Computed values

[PBEsol] TiGeSi (space group Fdd2), (010) surface, 8.6 Å film: density of electronic states g(E) within roughly 0.2 eV on either side of the Fermi level = 0.857 states/eV per atom